OsSeS (#146); r²SCAN; net magnetic moment 0.00 μB per atom
Li8Ag32AuF39 (P4); r²SCAN; net magnetic moment 0.00 μB per atom
LaGaF (R-3m); r2SCAN+rVV10; net magnetic moment 0.00 μB per atom
Bi3OTe3 (P63/m); r2SCAN+rVV10; net magnetic moment 0.00 μB per atom
lutetium carbodiimide (#191); r²SCAN; net magnetic moment 0.00 μB per atom
Sn₅Zn₂P₈ (#111); r²SCAN; net magnetic moment 0.00 μB per atom
AlIn₂As₃ (#36); r2SCAN+rVV10; net magnetic moment 0.00 μB per atom
AlLa₂Ca₂Si₃ (#44); GGA-PBEsol; net magnetic moment 0.00 μB per atom
Al₂BeSiN₄ (#82); r²SCAN; net magnetic moment 0.00 μB per atom
V6IrSn (Pm-3); r²SCAN; net magnetic moment 0.00 μB per atom
NiTa (#51); r²SCAN (remark: the magnetic order is undecided); net magnetic moment 0.20 μB per atom
HgNi (#221); r²SCAN; net magnetic moment 0.00 μB per atom
HfBiLaO₆ (#149); r²SCAN; net magnetic moment 0.00 μB per atom
Al₄In₅CuF₃₀ (#2); r2SCAN+rVV10; net magnetic moment 0.00 μB per atom
PbCu2GeS4 (P3121); HSE; net magnetic moment 0.00 μB per atom
IrBiSb (P21/c); r²SCAN; net magnetic moment 0.00 μB per atom